Simulation summary

Ca/Mo co-substituted Pca2₁ ZrO₂ (Ca on 6.25% of cation sites, Mo on 6.25% of cation sites), stress-free, one Zr₂₈Ca₂Mo₂O₆₄ SQS, monodomain, 1 = long axis, 3 = polarization direction with fluorite as the nonpolar reference by r2SCAN+rVV10 -> clamped-ion contribution to the piezoelectric constant e33 0.64 C m⁻², internal-strain contribution to the piezoelectric constant e33 -2.75 C m⁻², elastic stiffness coefficient C33, clamped-ion contribution 419 GPa
Zn/W co-substituted Pca2₁ Hf₀.₅Zr₀.₅O₂ (Zn on 3.12% of cation sites, W on 3.12% of cation sites), stress-free, one Hf₁₅Zr₁₅ZnWO₆₄ SQS, monodomain, 1 = long axis, 3 = polarization direction with fluorite as the nonpolar reference by r2SCAN+rVV10 -> clamped-ion contribution to the piezoelectric constant e33 0.64 C m⁻², internal-strain contribution to the piezoelectric constant e33 -2.27 C m⁻², elastic stiffness coefficient C33, clamped-ion contribution 439 GPa